Simulation summary

Within DFT-LDA, a neutral silicon antisite on the tin site (site 2 of 2) in GeSi₂C₂Sn in P3m1 (36-atom cell, from the pure elements) (remark: doubtful: it includes the strain energy of another functional's geometry) is found to have a formation energy of -1.5 eV.

A neutral Zr-on-Si antisite (site 1 of 2) in HfZrSi2O8 in I-4m2 (36-atom cell, from the pure elements) was studied in revPBE (remark: doubtful: it includes the strain energy of another functional's geometry), where its formation energy equals 1.0 eV.

A neutral N interstitial in AlB2-type VB2 in P6/mmm (24-atom cell, B-rich) was studied in SCAN (remark: doubtful: it includes the strain energy of another functional's geometry), where its formation energy equals 4.9 eV.

A neutral missing gallium atom in 3C-gallium phosphide (32-atom cell, Ga-rich) was studied in r²SCAN+D3(BJ) (remark: doubtful: it includes the strain energy of another functional's geometry), where its formation energy equals 4.8 eV.

Within PET-OMat-S (machine-learned potential), a neutral missing tellurium atom (site 3 of 6) in a sheet of ScBiSb₂Te₆ (20-atom cell, from the pure elements) is found to have a formation energy of 2.0 eV.

The neutral oxygen self-interstitial in SiO₂ (silica) in P6₃22 (36-atom cell, O-rich) was studied in r²SCAN+D3(BJ) (remark: doubtful: it includes the strain energy of another functional's geometry), where its formation energy equals 3.0 eV.

Within SCAN, a neutral C-on-Nb antisite in TaNb2C3 in I4/mmm (30-atom cell, from the pure elements) (remark: doubtful: it includes the strain energy of another functional's geometry) is found to have a formation energy of 7.6 eV.

A neutral single vacancy in t-tellurium (27-atom cell, from the pure elements) was studied in WC (remark: doubtful: it includes the strain energy of another functional's geometry), where its formation energy equals 1.3 eV. When Te (P3121) is measured, the vacancy formation energy is 0.8 eV (single crystal, approximate, from quenched-in acceptor concentration attributed to vacancies, quenching).

A neutral Nb vacancy in ScNbC2 in R-3m (under -0.5% of biaxial strain in the (0001) plane ({111} on the underlying cubic axes), 28-atom cell, from the pure elements) was studied in DFT (PBE), where its formation energy equals 9.1 eV.

The neutral calcium self-interstitial in CaAgP (calcium silver phosphide) in P-62m (27-atom cell, from the pure elements) was studied in DFT (PBEsol) (remark: doubtful: it includes the strain energy of another functional's geometry), where its formation energy equals 3.9 eV.

Within DFT (PBEsol), a neutral missing silicon atom (site 3 of 3) in GeSi₃O₈ in Pmmm (36-atom cell, from the pure elements) is found to have a formation energy of 14.3 eV.

A neutral lithium interstitial in HfNbS₄ (hafnium niobium sulfide) in P-3m1 (24-atom cell, from the pure elements) was studied in rVV10 (remark: doubtful: it includes the strain energy of another functional's geometry), where its formation energy equals -1.8 eV.